DFT results

NiFe2O4 (C2/m), (001) surface | r²SCAN+U | surface energy σ 1.3 J m⁻²
Ga2ZnNiCo2 (P-3m1) | DFT (r2SCAN) | formation enthalpy -0.2 eV/atom
CsCl-type HfN (Pm-3m) | DFT (r2SCAN) | magnetization M 0.1 μ_B/atom
PtSO4(110) surface (Im-3m) | DFT (r2SCAN) | surface energy σ 0.2 J m⁻²
As4S5 (P2_1/m) | r²SCAN+rVV10 | formation enthalpy -0.2 eV/atom
Co3Ni20B6 (Fm-3m) | DFT (r2SCAN) | G 98 GPa | modulus of elasticity in tension 259 GPa
RbNdTa2O6 (R-3m) | DFT (r2SCAN) | calculated density 7.38 g/cm^3 | decomposition energy (negative if stable) 317 meV atom⁻¹ | electronic density of states at the Fermi level N(E_F) 0.16 per eV per atom
AuFeSi2 (Cc) | DFT (r2SCAN) | formation enthalpy -0.1 eV/atom
Co2SiPN4 (I-4) | DFT (r2SCAN) (remark: the magnetic order is undecided) | largest local moment 2.15 Bohr magnetons | magnetization 0.00 T
YLa5Ge4 (R3) | PET-OMat, harmonic, on a structure that the potential relaxed and DFT didn't | lowest Γ-point optical phonon frequency from a machine-learned potential (negative if imaginary) 43 cm^-1 | maximum phonon frequency at Γ from a machine-learned interatomic potential (no NAC) 164 cm^-1 | minimum phonon frequency over cell-doubling q-points with a machine-learned interatomic potential (negative values denote imaginary frequencies) 25 cm^-1 | wavenumber of the largest imaginary mode from a machine-learned force field (written as negative, 0 if absent) 0 cm^-1 | phonon ω_max (MLIP) 165 cm^-1 | MLIP-predicted mean phonon wavenumber 104 cm^-1
RuFeSr2O6(31-2) surface (C2/m) | DFT (r2SCAN) | surface energy σ 1.2 J m⁻²
PtIn2 (Fm-3m) | the RPA on formation and cohesion (on r²SCAN's orbitals) | cohesive energy E_coh from ACFDT-RPA 4.05 eV/atom